Calculations on orthorhombic Ga2InCuLa (space group Imm2) with BEEF-vdW yield a formation energy from the elements of -0.5 eV per atom.
Calculations on rhombohedral ReCaF6 (space group R-3) (uniaxial strain ∥ [0001]: -2.4%) with HSE06 (remark: doubtful: the cell may not be fully relaxed) yield an onset of the high-absorption region (α ≥ 10/μm) of 8.146 eV, a reflectivity at 589 nm of 3.040 %, a real refractive index (589 nm) of 1.422, a real refractive index (193 nm) of 1.538 and an Im(ñ) at 193 nm of 0.017.
With PBEsol, we obtain for monoclinic ordered ScTa0.5Nb0.5O4 (space group P2) an effective mass of electrons of 1.92 m₀.
Calculations on C6H3I2NO3 (space group P-1) with rVV10 yield a calculated minimum direct energy gap of 1.451 eV.
With r2SCAN, we obtain for monoclinic BaP2O6 (space group C2/c) a formation energy from the elements of -2.7 eV per atom.
With optB86b-vdW, we obtain for C2H6N10S2 (space group P-1) an effective mass of electrons of 2.74 m₀.
Calculations on rhombohedral Zn2Ga2Co3 (space group R-3m) with PET-OMat-S (machine-learned potential) yield a volume of 13 Å3/atom.
Calculations on Ag7Al (space group Fmmm) with optB88-vdW yield a DOS within ~0.2 eV of E_F of 0.279 states/eV per atom.
Calculations on trigonal Pt3Mn2Fe (space group P3m1) with HSE06 (remark: not the ground state) yield a calculated bandgap energy of 0.0 eV.
With r²SCAN+D3(BJ), we obtain for triclinic C7H9NO2S (space group P1) (-0.75% isotropic strain within the (100) plane) (remark: doubtful) a hole effective mass (harmonic mean over directions) of 3.586 m₀.
With PET-OMAD-S (machine-learned potential), we obtain for cubic GaPd (space group Pm-3m) a K_0 of 145 GPa.
With PBEsol+DMFT, we obtain for Zr2MnIn (space group P4/mmm) a calculated bandgap energy of 0.0 eV.
Calculations on monoclinic Hf3P4 (space group C2/m) with PET-MAD-S 1.6 (machine-learned potential) yield a K_0 of 82 GPa.
With GLLB-SC, we obtain for B-type Y2O3 (under 20 GPa pressure) a calculated minimum direct energy gap of 7.762 eV. As measured, Y2O3 (Ia-3) at ambient pressure has a band gap of 5.6 eV (approximate).
Calculations on rhombohedral Ag3O2 (space group R-3m) with PBEsol yield a DOS within ~0.2 eV of E_F of 0.793 states/eV per atom, an isotropic shear modulus μ (Hill approximation) of 7.14 GPa, a VRH-averaged elastic modulus E of 20.34 GPa, a stiffness matrix element C11 of 53.00 GPa, a stiffness matrix element C12 of 43.14 GPa and a stiffness matrix element C13 of 36.79 GPa.
Calculations on hexagonal PbTi4SiC2 (space group P-6m2) with r²SCAN+SOC yield a calculated bandgap energy of 0.0 eV.
Calculations on MnFeCo20Ni2 (space group Amm2) with PBEsol (remark: doubtful) yield a volume of 10 Å3/atom.
Calculations on tetragonal AlPd8 (space group I4/mmm) (under 3 GPa pressure) with PBEsol yield a volume of 14 Å3/atom.
Calculations on orthorhombic MoTi (space group Pmmn) with EAM (force field) yield an isotropic shear modulus μ (Hill approximation) of 70.29 GPa, a VRH-averaged elastic modulus E of 184.8 GPa, a Poisson's ratio (Hill) of 0.314, a longitudinal wave speed c_L in a polycrystal of 5.990 km/s, a polycrystalline transverse sound velocity of 3.118 km/s and an elastic-constant Debye temperature T_D of 407.9 K.
With r2SCAN, we obtain for tetragonal Ca2Sr2Sb2Se (space group I4/mmm) (constrained to the Ba2Ca2Sb2Se lattice) a hole effective mass (harmonic mean over directions) of 0.304 m₀.
Calculations on Sc4AuAg2In (space group R-3m) with PBEsol (remark: without LO-TO splitting) yield a highest-frequency Γ mode without LO–TO splitting of 215 cm^-1.
Calculations on zircon VGdO4 (+1.5% isotropic strain within the (100) plane) with mTASK yield a net spin moment of 1.2 μB/atom.
With HSE06, we obtain for orthorhombic Al2CoSO8 (space group Cmmm) (-1.6% isotropic strain within the (001) plane) (remark: doubtful: two programs disagree under PBEsol) a strain energy E_s of 6.937 meV atom⁻¹.
With PBEsol, we obtain for orthorhombic Pd4NiRu (space group Amm2) a net spin moment of 0.3 μB/atom.
Calculations on orthorhombic Ga3In2Mg3 (space group Immm) with PBEsol yield a formation energy from the elements of -0.1 eV per atom.
Calculations on TlNiAlF6 (space group P312) (+3.6% biaxial strain in the (0001) plane) with HSE06 (remark: doubtful: two programs disagree under PBEsol) yield a calculated bandgap energy of 5.6 eV.
Calculations on cubic FeRbCl3 (space group Pm-3m) with PBEsol yield a K_0 of 42 GPa.
Calculations on tetragonal Cu3Co (space group P4/nmm) with LDA yield a DOS within ~0.2 eV of E_F of 0.609 states/eV per atom, a spin polarization near E_F of -38.85 %, an isotropic shear modulus μ (Hill approximation) of 76.27 GPa, a VRH-averaged elastic modulus E of 203.1 GPa, a stiffness matrix element C11 of 332.9 GPa and a stiffness matrix element C12 of 90.25 GPa.
Calculations on trigonal Sc3TeS2 (space group P-3m1) (-2.25% isotropic strain within the (0001) plane) with rev-vdW-DF2 yield a DOS within ~0.4 eV of E_F of 0.573 states/eV per atom, a strain energy E_s of 8.708 meV atom⁻¹ and a mean in-plane stress σ_∥ (positive = tensile) of -2.864 GPa.
With PET-MAD-S 1.6 (machine-learned potential), we obtain for tetragonal Ga3AgCa (space group I-4m2) a stiffness matrix element C44 of 36.53 GPa, a Poisson's ratio (Hill) of 0.280, a longitudinal wave speed c_L in a polycrystal of 4.229 km/s, a polycrystalline transverse sound velocity of 2.339 km/s and an elastic-constant Debye temperature T_D of 286.8 K.
With PBEsol, we obtain for mawsonite (SnFe2Cu6S8) (-1.5% isotropic strain within the (001) plane) (remark: not the ground state) a DOS within ~0.4 eV of E_F of 0.459 states/eV per atom, a spin polarization near E_F of 19.87 %, a maximum atom-resolved spin moment of 2.198 μB, a strain energy E_s of 2.856 meV atom⁻¹ and a mean in-plane stress σ_∥ (positive = tensile) of -1.677 GPa.
Calculations on monoclinic ScY5Sb6 (space group C2/m) (+1.5% isotropic strain within the (001) plane) with r2SCAN yield a volume of 30 Å3/atom.